First-principles data

* SiCl₂⁻ + CF₃ dissociation channel of gas-phase Si(CF₃)Cl₂⁻: ωB97M-V//ωB97X-D3(BJ) (remark: not checked against measurements) D(0 K) 3.70 eV
* dissociation of CH₂CHO⁻ into C₂H₃ and O⁻ in the gas phase, parent molecule: vinoxy radical: ωB97M-V//ωB97X-D3(BJ) (remark: not checked against measurements) D(0 K) 5.82 eV
* the gas-phase dissociation SiH3(SH)⁻ → SiH2(SH) + H⁻: ωB97M-V//ωB97X-D3(BJ) (remark: not checked against measurements; the ion is at best metastable) D(0 K) 2.52 eV
* the gas-phase dissociation Ru(Me-amd)(CO)2⁻ → Ru(CO)2 + Me-amd⁻, Me-amd: N,N'-dimethylacetamidinato: ωB97M-V//ωB97X-D3(BJ) (remark: not checked against measurements) D(0 K) 3.84 eV
* gas-phase fragmentation of LuCl₃⁺ to Cl⁺ and neutral LuCl₂: ωB97M-V//ωB97X-D3(BJ) (remark: not checked against measurements) D(0 K) 7.44 eV
* gas-phase dissociation ReMe⁺ → Re + CH3⁺: ωB97M-V//ωB97X-D3(BJ) (remark: not checked against measurements) D(0 K) 4.48 eV
* gas-phase dissociation InMe(OEt)⁺ → In(OEt) + CH3⁺: ωB97M-V//ωB97X-D3(BJ) (remark: not checked against measurements) D(0 K) 4.01 eV
* gas-phase fragmentation of GeI₃⁺ to I⁺ and neutral GeI₂: ωB97M-V//ωB97X-D3(BJ) (remark: not checked against measurements) D(0 K) 3.63 eV
* gas-phase dissociation Ir(MeCp)(CO)⁻ → Ir(CO)⁻ + MeCp: ωB97M-V//ωB97X-D3(BJ) (remark: not checked against measurements) D(0 K) 3.75 eV
* gas-phase dissociation InCl3(PMe3)⁺ (in loosely held pieces) → InCl2(PMe3) + Cl⁺: ωB97M-V//ωB97X-D3(BJ) (remark: not checked against measurements) D(0 K) 8.19 eV
* SH⁻ + Sn(SH) fragmentation channel of gas-phase Sn(SH)₂⁻: ωB97M-V//ωB97X-D3(BJ) (remark: not checked against measurements) D(0 K) 1.98 eV
* gas-phase fragmentation of GeH(NH₂)₂⁺ to H⁺ and neutral Ge(NH₂)₂: ωB97M-V//ωB97X-D3(BJ) (remark: not checked against measurements) D(0 K) 8.32 eV